Calculated properties

MgLiNiIn (space group I-4m2); PBE; density of states within about 0.4 eV of the Fermi level: 0.414 states/eV per atom; energy of mixing from MgNi2In and MgLi2In in the Fm-3m structure: -40.80 meV/atom